Computed values

crystal; space group; system; expt.; method; remark; result
Fe3MnN4; P-43m, No. 215; -; -; r²SCAN; -; total magnetic moment per atom 0.10 μB per atom
AlNiHf; P-62m, No. 189; -; -; r²SCAN; -; bulk modulus K 158 GPa
rhodium(III) oxide hydroxide; Pmn2_1, No. 31; -; -; GGA-PBE; -; E_form -0.85 eV atom⁻¹
KFe2Cr2O7; P312; -; -; r²SCAN+U; -; atomic volume 12.8 Å^3/atom
SnAg2Cs2Te4; P4_2/mcm, No. 132; -; -; GGA-PBE; -; theoretical minimum vertical gap between the valence and conduction bands 0.44 eV
La4Cu3ReO12; Pmmn; -; -; r²SCAN; -; atomic volume 15.1 Å^3/atom
InTi3; Pmmn, No. 59; -; -; r²SCAN; -; "maximum local magnetic moment 0.65 μB; saturation magnetization 0.00 T; absolute DOS spin polarization at E_F 0.0 %"
TiCuLi3S4; P6_3mc, No. 186; -; -; r²SCAN+D4; -; "ρ 2.60 g/cm³; decomposition energy (negative if stable) 122 meV per atom"
InAuHf; F-43m, No. 216; -; -; GGA-PBEsol; -; total magnetic moment per atom 0.00 μB per atom
Ni3Al6Si; Fmm2; -; -; r²SCAN; -; bulk modulus K 132 GPa
CrTlF3; I4/mcm, No. 140; gap: HSE06, wavelength: 589, thickness: 500; -; r²SCAN+U with independent particles and HSE06's gap, at 589 nm; -; "real part of the refractive index at 589 nm (provided the direct gap exceeds the photon energy) 1.95; birefringence Δn at 589 nm for a photon energy below the direct gap 0.117"
double perovskite InNaCs2F6; -; -; -; r²SCAN, from the elastic constants; -; "polycrystalline longitudinal sound velocity 3.77 km/s; polycrystalline shear wave velocity v_s 2.11 km/s; Debye characteristic temperature from elastic data 269 K"
lithium beryllium phosphate; I-4, No. 82; -; -; DD-r²SCANH; -; E_g^dir − E_g (DD-r2SCANH) 0.50 eV
CoNiAc2O6; P4/mmm, No. 123; -; -; r²SCAN; -; atomic volume 11.8 Å^3/atom
Ag2GeS3; Cc, No. 9; -; -; a fit to the RPA's screening (on r²SCAN's bands); -; range-separation parameter 1.27 Å⁻¹
FeAgCsTe2; I-4m2, No. 119; -; -; r²SCAN+rVV10; -; atomic volume 31.1 Å^3/atom
FeBa3O5; I422, No. 97; -; -; r²SCAN; -; "ρ 5.82 g/cm³; decomposition energy (negative if stable) -13 meV per atom; cohesive energy of the solid 5.30 eV atom⁻¹"
ReVSc; Imma, No. 74; -; -; r²SCAN; -; "ρ 9.26 g/cm³; decomposition energy (negative if stable) 73 meV per atom; cohesive energy of the solid 5.63 eV atom⁻¹; D(E_F) 1.44 per eV per atom"
iron sesquioxide; C2/c, No. 15; -; Fe2O3 (R-3c): band gap = 2.3 eV; r²SCAN+U; -; theoretical band gap 1.97 eV
Be4Cr3O13; P-43m; -; -; r²SCAN+U; -; atomic volume 19.9 Å^3/atom
Ni9Fe3Li2SiP6; P-6, No. 174; -; -; r²SCAN; -; "ρ 6.25 g/cm³; decomposition energy (negative if stable) -18 meV per atom; cohesive energy of the solid 4.59 eV atom⁻¹; D(E_F) 0.47 per eV per atom"
MnF2·H2O; Amm2, No. 38; -; -; r²SCAN+U; -; "maximum local magnetic moment 4.17 μB; saturation magnetization 0.00 T; E(lowest non-FM order) − E(FM) -11 meV per magnetic atom"
neptunium disilicide; I4_1/amd, No. 141; -; -; r²SCAN; -; "maximum local magnetic moment 3.60 μB; saturation magnetization 0.00 T; absolute DOS spin polarization at E_F 0.0 %; E(lowest non-FM order) − E(FM) -93 meV per magnetic atom"
stannite copper cadmium germanium sulfide; -; -; Cu2CdGeS4 (orthorhombic, Pmn21): density = 4.6067 g/cm³ (X-ray density); GGA-PBE; -; "ρ 4.49 g/cm³; cohesive energy of the solid 3.39 eV atom⁻¹"
BeNiS2; P42/mmc; -; -; r²SCAN+rVV10; -; theoretical band gap 0.28 eV
dimanganese nitride; P4/mmm, No. 123; -; -; r²SCAN; -; atomic volume 11.3 Å^3/atom
Fe2Sc; Imma, No. 74; -; -; r²SCAN; -; "ρ 5.57 g/cm³; decomposition energy (negative if stable) 205 meV per atom; cohesive energy of the solid 4.41 eV atom⁻¹; D(E_F) 0.58 per eV per atom"
gamma-manganese(III) oxide hydroxide; -; -; -; GGA-PBE; -; "maximum local magnetic moment 3.09 μB; saturation magnetization 0.00 T; E(lowest non-FM order) − E(FM) -118 meV per magnetic atom"
Ti5Fe3O12; P1, No. 1; -; -; r²SCAN+U; the magnetic order is undecided; "maximum local magnetic moment 3.41 μB; saturation magnetization 0.11 T; E(lowest non-FM order) − E(FM) -13.6 meV per magnetic atom"
infinite-layer NiLaO2; -; -; -; r²SCAN+U; -; E_form -2.44 eV atom⁻¹
potassium metasilicate; Cmc2_1, No. 36; -; -; GGA-PBE; -; theoretical band gap 3.76 eV
CoNiLaBaO6; R-3, No. 148; -; -; r²SCAN+U; -; E_form -2.17 eV atom⁻¹